Calculated properties

Within r2SCAN, Hf2Fe3Si4 (space group Cmce) is found to have a field gradient Vzz (Hf) of 17.1 ×10²¹ V/m², a field gradient's asymmetry (Hf) of 0.77, a quadrupole coupling size (Hf) of 1390 MHz and a highest NQR line (Hf) of 279 MHz.
tetragonal Rb3Pb2Br5Cl2 (space group I4/mmm) was studied in r2SCAN+SOC, where its r2SCAN gap with the coupling equals 1.40 eV.
Within r2SCAN+rVV10, tetragonal Sr2PdAu3Bi4 (space group P-4m2) is found to have an electrons per atom (filled shells, Pd 4d) of 9.5, a band centre from the Fermi level (filled shells, Pd 4d) of -2.75 eV, an electrons per atom (filled shells, Au 5d) of 9.7, a band centre from the Fermi level (filled shells, Au 5d) of -4.96 eV, an electrons per atom (filled shells, Bi 6s) of 1.9 and a band centre from the Fermi level (filled shells, Bi 6s) of -11.27 eV.
orthorhombic Cs2BeGeTe4 (space group Fddd) was studied in r2SCAN+rVV10, where its mean Bader basin volume (Cs) equals 41.3 Å³, its mean Bader basin volume (Be) equals 3.2 Å³, its mean Bader basin volume (Ge) equals 19.2 Å³ and its mean Bader basin volume (Te) equals 50.9 Å³.
Within r2SCAN, tetragonal MnNi3Zn2 (space group P4/mmm) is found to have a states at the Fermi level of 0.36 per eV per atom.
tetragonal BaLa2Mn2O7 (space group I4/mmm) was studied in HSE06, where its calculated gap of one spin equals 4.59 eV.
tetragonal SrPd2As2 (space group P4/mmm) was studied in r2SCAN, where its colour CIELAB (L*) equals 72, its colour CIELAB (a*) equals -2, its colour CIELAB (b*) equals 7 and its colour CIELAB (C*) equals 7.
monoclinic Sc2InGe (space group P2_1/m) was studied in r2SCAN, where its mean Bader charge (Sc) equals 1.47 e, its mean Bader charge (In) equals -1.19 e and its mean Bader charge (Ge) equals -1.76 e.
Within r2SCAN, CrMn2NiN (space group P-4m2) is found to have a largest spin moment within a sphere of 3.04 μB.
Within r2SCAN, orthorhombic Y2Cu5Zn5 (space group Pmmm) is found to have a formation energy of -0.3 eV per atom.
AcAg2Zn3 (space group P6/mmm) was studied in r2SCAN, where its absorption of a small sphere in water (400 to 700 nm) equals 19 μm²/μm³ and its absorption of a small sphere in water (700 to 1350 nm) equals 4.7 μm²/μm³.
Within HSE06, monoclinic Tl2YNpSe4 (space group P2/m) is found to have a calculated band gap of 1.8 eV.
orthorhombic Ti5Sn2P2 (space group Cmce) was studied in r2SCAN, where its interband ε2 (3 eV) equals 14 and its interband ε2 (5 eV) equals 12.
Within r2SCAN+rVV10, monoclinic Sr2Mg2As3 (space group C2/m) is found to have an energy above hull of 26 meV/atom, a cohesive energy of 3.56 eV/atom and a density of 4.14 g/cm³.
tetragonal V8Al (space group I4/mmm) was studied in r2SCAN, where its log moment slope with log volume equals 8.26 and its hydrostatic bulk modulus equals 138 GPa.
Within r2SCAN, orthorhombic Ni2Pd4P3 (space group Amm2) is found to have a states at the Fermi level per eV per atom of its element (Ni 3d) of 0.65, a states at the Fermi level per eV per atom of its element (Pd 4d) of 0.36 and a states at the Fermi level per eV per atom of its element (P 3p) of 0.48.
Within r2SCAN+rVV10, RbLaCdCl6 (space group P-31c) is found to have a volume of 33 Å³ per atom.
Within r2SCAN, hexagonal PuAgSn (space group P6_3/mmc) is found to have a formation energy of -0.4 eV per atom.
K2MnBr2F2 (space group I4/mmm) was studied in r2SCAN+U, where its electron mass (in the ab plane) equals 0.48 m_e and its electron mass (along c) equals 0.39 m_e.
orthorhombic MnU2N3 (space group Immm) was studied in r2SCAN, where its resistivity times mean free path along worst axis equals 34.0 ×10⁻¹⁶ Ω m² and its spin polarisation of current equals -3 %.
trigonal Y2HfRh3 (space group P-3m1) was studied in r2SCAN, where its elastic constant (C11) equals 192 GPa, its elastic constant (C12) equals 121 GPa, its elastic constant (C13) equals 108 GPa, its elastic constant (C33) equals 171 GPa, its elastic constant (C44) equals 30.9 GPa and its elastic constant (C14) equals 11.4 GPa.
fcc Hf was studied in r2SCAN, where its nearest neighbours (Hf–Hf) equals 3.17 Å.
tetragonal GaSb (space group P4_2/mnm) was studied in r2SCAN+rVV10, where its nearest neighbours (Ga–Sb) equals 2.63 Å.
Within r2SCAN, hexagonal Zr6NiGe2 (space group P-62m) is found to have a formation energy of -0.6 eV per atom.